Calculated properties

glassy 59.5SnO$_{2}$-10.7In$_{2}$O$_{3}$-21.4SiO$_{2}$-8.3Ga$_{2}$O$_{3}$ (mol%) | r2SCAN+rVV10 (remark: a learned potential made the glass; this method failed its lab check; its conductivities tend to be low) | κ$_{AF}$(600 K) 0.822 W m-1 K-1
amorphous Si35N33H21C11 at 2.278 g/cm³ | r2SCAN+rVV10 (remark: a learned potential made the glass; this method failed its lab check; its conductivities tend to be low) | κ$_{AF}$(600 K) 1.11 W m-1 K-1